Li$_{2}$Fe$_{3}$TeO$_{8}$ (P6$_{3}$mc, #186), under 3 GPa | DFT (PBE) | V/N: 10.5 A^3/atom
Mo3ReS6Se2 (No. 156) | GFN1-xTB (tight binding) (remark: doubtful: it relaxed to a cell whose proportions differ from the given one's by over 8%) | V/N: 18.2 A^3/atom